PdPtF5 [C2/c] by DFT (r2SCAN) -> Pd 4d electron count per atom (filled states) 8.1, occupied Pd 4d band centre relative to EF -2.74 eV, Pt 5d electron count per atom (filled states) 7.9, occupied Pt 5d band centre relative to EF -3.29 eV, F 2p electron count per atom (filled states) 5.5, occupied F 2p band centre relative to EF -4.70 eV
Mg3Ag4Al2 [C2/m] by DFT (r2SCAN) -> atomic volume 17.9 Å3/atom
BaSbSe3 [P21/c] by r2SCAN+rVV10 -> magnitude of the Sb quadrupole coupling constant 129 MHz, highest NQR transition frequency for Sb 36.0 MHz
CaBi2PdO6 [R3] by DFT (r2SCAN) -> electron effective mass for density of states calculations 2.4 m_0, effective density of states at the conduction band edge at room temperature 9.2e+19 cm⁻³, energy separation to the next conduction band 0.45 eV, hole effective mass 2.2 m_0, hole density-of-states effective mass 2.1 m_0, effective valence band density of states (300 K) 7.5e+19 cm⁻³
Hf2TaN4 [Fd-3m] by DFT (r2SCAN) -> formation enthalpy -1.58 eV/atom
BaLaAgTe3 [Cmcm] by DFT (r2SCAN) -> r2SCAN-calculated gap in the absence of spin-orbit effects 1.32 eV
MnInF3 [P-1] by r2SCAN+U+rVV10 -> atomic volume 16.1 Å3/atom
Ba2Zn2As3 [C2/m] by r2SCAN+rVV10 -> bulk modulus 51 GPa
Ru3Sn2S2 [R-3m] by DFT (r2SCAN) -> average Bader volume per Ru atom 16.2 Å3, average Bader volume per Sn atom 18.5 Å3, average Bader volume per S atom 18.8 Å3
Y6MgTe8 [Fm-3m] by r2SCAN+rVV10 -> formation enthalpy -1.54 eV/atom
InHf4N2S [P-6m2] by DFT (r2SCAN) -> DOS(EF) 0.30 per eV per atom
MgNiGe [I4/mmm] by DFT (r2SCAN) -> total magnetic moment per atom 0.07 μB per atom
Ca2MgPt4Si3 [P-4m2] by DFT (r2SCAN) -> formation enthalpy -1.00 eV/atom
Zr2CuN [Cmcm] by DFT (r2SCAN) -> free-carrier plasma energy without interband screening 3.38 eV, minimum Drude plasma frequency over polarization directions 2.72 eV, energy of the lowest plasmon mode 14.99 eV, Q_LSP (−ε′/ε″) at 633 nm 0.20, αs (opaque sample) 44 %, visible transmittance T_vis at a film thickness of 10 nm 27 %
Zr4Os2C [Fd-3m] by DFT (r2SCAN) -> real part of the dielectric constant at a wavelength of 633 nm -2.0, imaginary relative permittivity (2nk) at 633 nm 27
HfCo4Rh [F-43m] by DFT (r2SCAN) -> imaginary dielectric function ε2 (interband only) at 0.5 eV 95, imaginary dielectric function ε2 (interband only) at 0.75 eV 81, imaginary dielectric function ε2 (interband only) at 1 eV 76, imaginary dielectric function ε2 (interband only) at 1.25 eV 44, imaginary dielectric function ε2 (interband only) at 1.5 eV 34, imaginary dielectric function ε2 (interband only) at 2 eV 19